When ruthenium-site selenium (Se_Ru) in B20 RuSi (1 in 16) is calculated with r2SCAN+rVV10, the substitution energy E_sub is 4.3 eV.

When tellurium-site phosphorus (P_Te) (4-fold site) in Nb₃Sb₂Te₅ (I4̄3m, #217) (1 in 20) is calculated with N12 (remark: doubtful: it includes the strain energy of another functional's geometry), the substitution energy E_sub is 1.2 eV.

We ran PBEsol on Y substituting for In in orthorhombic LaInO3 (Pnma) (1 in 8) and found that its substitution energy E_sub is -4.8 eV.

When V substituting for Ti in TiNi4Cu3 (Fmmm) (1 in 4) is calculated with PET-OMAD-S (machine-learned potential), the substitution energy E_sub is 1.0 eV.

We ran r2SCAN+rVV10 on bromine-site selenium (Se_Br) (site 1 of 3) in ZrIBr₂ (Amm2, #38) (1 in 16) and found that its substitution energy E_sub is 0.4 eV.

We ran r2SCAN+SOC on antimony-site niobium (Nb_Sb) in Cu₃SbSe₄ (I4̄2m, #121) (1 in 4) (remark: doubtful: it includes the strain energy of another functional's geometry) and found that its substitution energy E_sub is -1.7 eV.

We ran r²SCAN on gallium-site mercury (Hg_Ga) in GaAl₃As₂Sb₂ (P3m1, #156) (1 in 4) and found that its substitution energy E_sub is 1.1 eV.

When cadmium-site indium (In_Cd) in CdZnO₂ (Cmmm, #65) (1 in 8) is calculated with SevenNet-0 (machine-learned potential), the substitution energy E_sub is -0.8 eV.

We ran r2SCAN+rVV10 on tellurium-site iodine (I_Te) (site 2 of 2) in BiTe₂Br₄ (P1̄, #2) (1 in 8) and found that its substitution energy E_sub is 0.1 eV.

When carbon-site gallium (Ga_C) (site 3 of 4) in AgC₄NH₃I (P1̄, #2) (1 in 16) is calculated with r2SCAN+D4 (remark: doubtful: it includes the strain energy of another functional's geometry), the substitution energy E_sub is 2.4 eV.

We ran r²SCAN on niobium-site hafnium (Hf_Nb) in NbPtSi (Pnma, #62) (1 in 8) and found that its substitution energy E_sub is -0.9 eV.

We ran OFR2 on tellurium-site nitrogen (N_Te) in Nb₅Te₄ (I4/m, #87) (1 in 12) (remark: doubtful: it includes the strain energy of another functional's geometry) and found that its substitution energy E_sub is 0.3 eV.